DFT results

crystal	system	functional	remark	⁷⁵As nuclear quadrupole coupling constant [MHz]	atomic spin population (Voronoi partitioning) [electrons]
gallium monoarsenide	vacancy-H pair (V_Ga–Hᵢ), charge -1, spin 1/2, about Cs symmetry, nucleus: As with 4 Ga at 2.45 to 2.49 Å, 4.16 Å from the atom with the most spin, mean of 2 alike	PBEsol on HSE06 geometries	probably depends on the cell's size	11.4	0.036